Computed values

crystal & space group & case & theory & mean density of states in a window of roughly ±0.4 eV centred on E$_{F}$ [states/eV per atom] \\
\hline
Al$_{12}$W & #204 & Sr-on-W substitution (Sr$_{W}$), 1/4 substitution & r2SCAN+SOC & 0.352 \\